ordered HfSe1.4Te0.6 (P3m1), tin-for-hafnium substitution (site 5 of 5), 1 out of 15 by MACE-MPA-0 (machine-learned potential) (remark: doubtful: it includes the strain energy of another functional's geometry) → substitution energy 3.0 eV
V2MoO6(100) slab (P42/mnm), film thickness 4.7 Å by HSE06 → computed band gap 0.6 eV
CaNi2O5(100) slab (Pmmn), film thickness 8.9 Å by GGA-PBEsol (remark: doubtful: the cells may be in different spin or electronic states, so their differences needn't come from the stated change) → work function 4.3 eV
RbTiSe2 (C2/c), (001) surface, 5.5 Å film by r2SCAN+rVV10 → electron affinity 4.0 eV
Y4CuZn2Ga (R-3m) by r²SCAN → volume 22 Å³/atom
Hf2NbZr3GeSi2 (Amm2) by r²SCAN → density of states within about 0.4 eV of the Fermi level 0.406 states/eV per atom
matlockite-type BaFI (P4/nmm), neutral iodine vacancy, supercell size: 24 atoms by r²SCAN → mean outward shift of the defect site's first shell of neighbours -0.018 Å, largest shift of a host atom 0.116 Å
Ni12ZnSb3 (P4/mmm), Ag substituting for Ni (site 3 of 5), 8.33% Ag by TM → density of states within about 0.4 eV of the Fermi level 0.786 states/eV per atom
ZrPtSSe3 (Pm), neutral sulfur on the selenium site (site 3 of 3), 24-atom cell, μi = μi(pure element) by rVV10 → formation energy -0.5 eV
Ca3Pd2(101) slab (P4/mbm), film thickness 14.5 Å by r²SCAN → work function 2.9 eV
HfPdCu(110) slab (P4/mmm), film thickness 4.7 Å by HSE06 → density of states within about 0.2 eV of the Fermi level 0.482 states/eV per atom
VCr2Mn3 (P4/mmm), molybdenum-for-chromium substitution, 1 out of 8 by GGA-PBEsol → substitution energy 0.3 eV